Task: estimate the DFT-r2SCAN result for monoclinic Cs5TaCu2P4 [P21/c] (temperature: 200).
Answer: relative weight of four-phonon processes in the scattering of heat-conducting phonons at 200 K (r2SCAN Boltzmann transport) 13 % and thermal-conductivity-weighted median phonon mean free path at 200 K from r2SCAN BTE calculations 1.6 nm